Simulation summary

## Pd-Au compound PdAu4 (C2/m)
DFT (r2SCAN) results
density: 17.35 g cm⁻³
formation energy with respect to competing phases: 18 meV atom⁻¹
cohesive energy of the solid: 3.61 eV atom⁻¹
electronic DOS g(E_F): 0.27 per eV per atom

## lithium oxychloride (Pm-3m)
DFT (r2SCAN) results
density: 2.10 g cm⁻³
formation energy with respect to competing phases: 25 meV atom⁻¹
cohesive energy of the solid: 3.77 eV atom⁻¹

## Cd4ZnSe5 (R3m)
r2SCAN+rVV10 results
density: 5.56 g cm⁻³
formation energy with respect to competing phases: 18 meV atom⁻¹
cohesive energy of the solid: 2.78 eV atom⁻¹

## yttrium iridium phosphide (YIr3P) (P4/nmm)
DFT (r2SCAN) results
density: 13.89 g cm⁻³
formation energy with respect to competing phases: 18 meV atom⁻¹
cohesive energy of the solid: 6.64 eV atom⁻¹
electronic DOS g(E_F): 0.62 per eV per atom